First-principles data

With HSE06 on r2SCAN geometries, we obtain for InGaZnO4 in the R3m structure with 6.25% H occupancy of the O positions (dopant density 3.1×10²¹ cm⁻³) (crystal with Ga and Zn in separate layers, periodic array of neutral dopants, site beside 1 Ga and 3 Zn, at the undoped r2SCAN lattice, no spin-orbit coupling) (remark: this method missed its lab check) an electron optical mass parallel to c for the rigid-band host at equal carrier concentration of 1.05 m_e and a conductivity effective mass perpendicular to c (pristine host, rigid-band model, same electron density) of 0.532 m_e. With PBE0-D3(BJ)//ωB97X-D3(BJ), we obtain for the gas-phase ion-pair formation e⁻ + ZnCl(StBu) → ZnCl⁻ + StBu⁺ (rearranged) + e⁻ (remark: not checked against measurements) a reaction threshold energy from thermochemistry at 0 K of 7.56 eV. Calculations on L12 NbRu3 (Pm-3m) with LAK (remark: not checked against measurements) yield a ρ₀λ product (constant mean free path approximation) of 4.92 ×10⁻¹⁶ Ω m². Calculations on the OsBr + Br⁺ + 2e⁻ channel in the electron ionization of gas-phase OsBr2 with PBE0-D3(BJ)//ωB97X-D3(BJ) (remark: not checked against measurements; includes a large, rough spin-orbit shift) yield a reaction threshold energy from thermochemistry at 0 K of 15.33 eV. With detailed balance with unit sticking on rev-vdW-DF2, we obtain for N2* on Co/Si-terminated CoSi2(110) (remark: this method missed its lab check on binding energies) a log10 of the desorption rate constant in s⁻¹ at 200 °C of 9.0, a log10 of the desorption rate constant in s⁻¹ at 300 °C of 10.1 and a log10 of the desorption rate constant in s⁻¹ at 400 °C of 10.8. With HSE06 on r2SCAN geometries, we obtain for an In atom (with a share of the trapped electrons; neighbours O at 2.08, 2.17 and 2.26 Å; nearest metal Ga at 2.64 Å; 1.57 Å from the defect) at an O vacancy holding one H (charge -1; as H on metal; the missing O was bonded to 1 In, 1 Ga and 1 Zn; nearest metals In at 1.6 Å, Ga at 1.7 Å, Zn at 2.5 Å, Zn at 2.7 Å and Ga at 3.7 Å) in amorphous InGaZnO4 (remark: such values missed their lab check, which had only other elements; a learned potential made the glass; metals trap two of the electrons, and in HSE06 such forms are almost never as stable as charge +1) a C_Q (e²qQ/h) of ¹¹⁵In of 383 MHz and an EFG asymmetry parameter η of 0.78. Calculations on bis(2,4-dimethylpentadienyl)ruthenium adsorbed on a full inhibitor layer of bis(dimethylamino)dimethylsilane (bound by SiMe2(NMe2)2 → SiC6H17N2* + ½ H2; 1.9 per nm²) on clean Ru(0001) (1.57 nm² cell) with transition-state theory on r2SCAN+rVV10 (remark: not checked against measurements; with estimated vibrations) yield an Arrhenius Ea for molecular desorption at 250 °C of 0.68 eV, a log₁₀ of the Arrhenius prefactor for desorption of the intact molecule, in s⁻¹, at 250 °C of 18.9, a decadic logarithm of the molecular desorption rate constant in s⁻¹ at 150 °C of 10.8 and a decadic logarithm of the molecular desorption rate constant in s⁻¹ at 250 °C of 12.4. With rev-vdW-DF2, we obtain for SiCl2OH on CsCl-type RuSi(110) terminated by both Ru and Si (remark: this method missed its lab check) a ΔE_form (ref. H2O(g), SiH4(g), HCl(g), H2(g)) of -3.92 eV. Calculations on gaseous Zn(C12H27N2Si)(Et) (C12H27N2Si has SMILES CC(C)(C)[N-][Si](C)(C)CN1CCCCC1) (from the crystal with space group P-1, 2 formula units per primitive cell) with rev-vdW-DF2 yield a dipole moment μ of 2.61 D, an average Zn–N bond length of 2.083 angstrom and an average Zn–C bond length of 1.962 angstrom. Calculations on an oxygen divacancy (VO–VO) in zircon-type HfSiO4 (charge -3, spin 1/2, about C1 symmetry, nucleus: O with 1 Si at 1.62 Å and 2 Hf at 2.17 to 2.36 Å, 3.7 Å from the atom with the most spin) with r2SCAN on HSE06 geometries yield a spin-up minus spin-down electron count in the atom's Voronoi cell of 0.029 electrons. Calculations on Al on Si's site next to N on Si's site in diamond cubic Si (Fd-3m) (charge 0, C3v symmetry) with PBEsol at r2SCAN's lattice yield an average distance between the defect N and its 3 neighbouring Si atoms in a supercell of 64 lattice sites sampled at a single k-point of 1.974 angstrom and a length of the Al–N bond at the defect center in a supercell of 64 lattice sites with single-k-point sampling of 2.106 angstrom. With rev-vdW-DF2, we obtain for the reaction AlH3I* → AlH2I* + H* on Al-terminated Al3Ti(110) (remark: this method puts whole depositions too far uphill) a ΔrE for separately adsorbed species of -0.10 eV. With r2SCAN-D4/SMD//B3LYP-D4, we obtain for the aqueous oxidation of the Si-Ge bond of SiH-Ge at a corner of a ten-atom cage cut from silicon and capped with H, as on a (111) face, with Si elsewhere (a cluster model of SiGe) by H2O2 (3 further explicit waters, etchant at 1 mol/L, multistep oxidation) (remark: this method missed its lab check; the change with temperature is unreliable; ωB97M-V's barriers for Ge and SiGe are far above those from measured etch rates) a log10 of the Eyring rate constant per bond (s⁻¹) at 80 °C and 1 M etchant of -2.1. With HSE06 ΔSCF on r2SCAN geometries, we obtain for As on Ge's site next to Si on Ge's site in diamond-cubic Ge (Fd-3m) (at the measured lattice, charge +1, atom: As with 1 Si at 2.43 Å and 3 Ge at 2.50 Å, part of the defect) (remark: such values missed their lab check; one k-point can split like atoms by about 0.3 eV) a ΔEB(As 3d) relative to As_Ge (q = +1) of 0.05 eV. Calculations on the elementary step SiHCl3* → SiCl3* + H* on the Si termination of C54-TiSi2(111) at 8.8 nm⁻² Si precoverage (1.36 nm² cell) with rev-vdW-DF2 (remark: this method missed its lab check on clean surfaces' barriers; the clean surface's value is doubtful; it binds differently on the clean surface) yield a change in transition-state energy from the clean surface, with both energies relative to the gas of 0.92 eV. With PBEsol ΔSCF on r2SCAN+rVV10 geometries, we obtain for a surface Ru atom (bonded to 6 Al and 4 Ru, and to Cl of the adsorbate; 0.1 Å above the adsorbate-free surface's top heavy atom; one of 5 alike) beside reacted TiCl4 (split into Cl3Ti (on Al and Ru) and Cl (on Al and Ru)) on bare RuAl(110) (coverage 1.00 per nm²) (remark: its lab check passed, but had no case like this; other products may be lower) a Ru 3d5/2 relative binding energy (substrate line set to zero) of -0.02 eV. With r2SCAN+rVV10, we obtain for the anatase polymorph of TiO2 with 2 La and 1 W incorporated substitutionally at Ti sites for every 8 formula units (lowest arrangement found, stress-free, space group P1) (remark: not checked against measurements; the anatase cell is probably only metastable; the anatase cell is partly reconstructed) an effective co-ordination number of lanthanum of 6.5, a maximum displacement of lanthanum atoms from their ideal sites of 0.76 angstrom, an average W–ligand bond length of 1.848 angstrom, a shortest W–ligand distance of 1.798 angstrom, an effective co-ordination number of tungsten of 4.9 and a maximum displacement of tungsten atoms from their ideal sites of 0.89 angstrom. With r²SCAN, we obtain for an O atom (bonded to 2 In, 1 Ga and 1 Zn; to 1 In, 1 Ga and 1 Zn without the defect; 2.32 Å from the defect) at an O vacancy holding two H (charge 0; as two H on metals; the missing O was bonded to 1 In, 2 Ga and 1 Zn; nearest metals Zn at 1.9 Å, Ga at 2.0 Å, In at 2.2 Å, Ga at 3.0 Å and Ga at 3.2 Å) in amorphous In-Ga-Zn oxide (In:Ga:Zn = 1:2:1) (remark: such values missed their lab check; a learned potential made the glass; includes a lasting rearrangement of the glass) an electric quadrupole coupling constant C_Q of the O-17 nucleus of -2.41 MHz and an EFG asymmetry parameter η of 0.17. With ωB97M-V//ωB97X-D3(BJ), we obtain for the gas-phase dissociative electron attachment e⁻ + Pd(hfac)2 → Pd(hfac) + hfac⁻ (hfac: hexafluoroacetylacetonato) (remark: not checked against measurements) a reaction threshold energy from thermochemistry at 0 K of -0.68 eV. Calculations on water attack on the SiN_x model cluster Si(NH2)2(OH)-NHSiH3 in the aqueous phase with rupture of the Si–N bond (3 further explicit waters, in pure water, associative path) with LC-ωPBE-D3(BJ)/SMD//B3LYP-D4 (remark: this method missed its lab check; ωB97M-V's Si-N barriers are far below those from measured etch rates) yield an activation free energy at 25 °C (largest rise from the reactants or any earlier minimum) of 58.1 kJ/mol and a log10 of the per-bond transition state theory rate in s⁻¹ at 25 °C in pure H2O of 2.6. With HSE, we obtain for interstitial oxygen in amorphous indium zinc oxide (In:Zn = 1:3) (at a site where it rests at charge 0 as a peroxide ion, with O bonded to Zn at 1.99 Å, In at 2.20 Å, In at 2.52 Å, and O bonded to Zn at 1.95 Å, In at 2.14 Å) (remark: a learned potential made the glass; not checked against measurements, and a related check on crystals missed; one site in one model) an E(0/2-) - E_VBM of 1.74 eV. Calculations on a surface O atom (bonded to 2 H and Hf; 0.2 Å above the adsorbate-free surface's top heavy atom) beside intact adsorbed HfI4 on hydroxylated monoclinic HfO2(-111), with 2.3 terminal OH and 2.3 bridging OH per nm² (coverage 0.76 per nm²) with r2SCAN ΔSCF on r2SCAN+rVV10 geometries (remark: its lab check passed, but had no case like this; at best metastable, as a reacted form is lower; a bond of the surface opens) yield a binding energy Eb of the oxygen 1s level with respect to the vacuum level of the surface without adsorbates (calibrated to one measured line) of 539.31 eV, an O 1s relative binding energy (substrate line set to zero) of 4.11 eV, an initial-state part of BE(O 1s) − BE(substrate O 1s) of 2.28 eV and an O 1s final-state shift vs. the substrate line of 1.83 eV. With r²SCAN, we obtain for tetragonal HfO2:Ge (P42/nmc, Ge at 25% of cations) (stress-free, one quasi-random Hf24Ge8O64 cell) (remark: the same calculation in r2SCAN+rVV10 missed its lab check; the monoclinic phase is strongly distorted; the tetragonal cell is distorted, and is tetragonal only on average) an energy referenced to the monoclinic P2_1/c phase of 11.1 meV per formula unit. Calculations on the reaction Mo(C6H6)2 → Mo(C6H6)* + C6H6 on β-Si3N4(0001) surface terminated with 6.0 OH nm⁻² and 6.0 NH nm⁻² (1.50 nm² cell) with HSE06-D3(BJ)//r2SCAN+rVV10 (remark: r2SCAN+rVV10 missed its lab check on barriers; a lower path may exist; from a constrained structure, not a true saddle; the slab has a lower form) yield an activation energy Ea referenced to the adsorbed state of 2.87 eV.